DFT results

Compound & Symmetry & Case & Theory & Remark & Result \\
\hline
bcc Mo(001) / Si-terminated C11b MoSi2(001) junction & - & listed from the bottom up, strained by up to 0.8%, close-packed rows parallel & RPBE & the same calculation in r2SCAN missed its lab check; an idealized interface & W$_{ad}$ of the Mo/MoSi$_2$ interface with Mo below 4.62 J/m2 \\
dissociative electron attachment to gas-phase SiF$_2$(NiPr$_2$) yielding F⁻ and SiF(NiPr$_2$) & - & - & ωB97M-V//ωB97X-D3(BJ) & not checked against measurements & 0 K thermochemical limit for the reaction 1.01 eV \\
pristine Si(001)(2×1) & - & band of the antisymmetric Si-H stretch of SiH2 bonded to Si (one mode per cell) at the reacting site after the step Si2H6(g) → Si2H5* + H* (at the two atoms of one dimer (bare Si and bare Si)), 2.4 nm² cell & r2SCAN+rVV10 & the product may have lower forms & ⟨d⟩ of the stretching bonds 1.485 Å; longitudinal Cartesian force constant between the bonded atoms 16.8 eV/Å² \\
monoclinic ZrO2 & P21/c & N on O's site next to a vacancy of O, in its lowest form at each charge & HSE06 & not checked against measurements & relaxation volume for q = -1, E$_F$ at the VBM 1.0 Å3; relaxation volume at charge -1, Fermi level at the bottom of the conduction band 1.6 Å3; formation energy shift per percent of tensile biaxial (001) strain, q = -1, at E$_F$ = E$_V$ -66 meV/%; linear coefficient of E$_f$(ε) for uniaxial stress in the [100] direction, ε > 0 in tension, charge state -1, ε$_F$ at the VBM -54 meV/% \\
gaseous Al(NMe2)2⁻ & - & anion of: bis(dimethylamido)aluminium & ωB97M-V//ωB97X-D3(BJ) & - & spin multiplicity of the lowest electronic state 1 \\
t-phase Hf$_{0.5}$Zr$_{0.5}$O$_2$ (P42/nmc) with 6.25% La (cation-site basis) and 1.56% compensating O vacancies (O-site basis) & - & clamped to the polar phase's (111) plane at +3% biaxial strain, in its own lowest orientation, one quasi-random Hf15Zr15La2O63 cell & r2SCAN & not checked against measurements; the tetragonal cell is distorted, and is tetragonal only on average & min(a$_{pc}$, b$_{pc}$, c$_{pc}$) 5.187 Å; median of the three pseudocubic lattice parameters 5.195 Å; longest pseudocubic lattice parameter 5.253 Å \\
low quartz (silica) & - & substitutional boron on the silicon site ($\mathrm{B_{Si}}$), charge +1, spin 1, about C2 symmetry, nucleus: Si with 4 O at 1.60 to 1.63 Å, 3.87 Å from the atom with the most spin, mean of 2 alike & DD-PBE0 on HSE06 geometries & a lower, rearranged state exists; HSE06, which gave the structure, may spread the hole too far & Voronoi spin population of the atom 0.000 electrons \\
CH$_3$/Mo(110) adsorption system & - & - & detailed balance with unit sticking on r2SCAN+rVV10//rev-vdW-DF2 & the same calculation in rev-vdW-DF2 missed its lab check on binding energies & common logarithm of the desorption rate coefficient k$_{des}$ in s⁻¹ at 200 °C -10.8; common logarithm of the desorption rate coefficient k$_{des}$ in s⁻¹ at 300 °C -6.0; common logarithm of the desorption rate coefficient k$_{des}$ in s⁻¹ at 400 °C -2.7 \\